Calculated properties

compound & symmetry & theory & bulk density of states at the Fermi level [states/(eV atom)] \\
\hline
ScAl & Pm-3m & PBEsol on rescaled r²SCAN geometries & 0.380 \\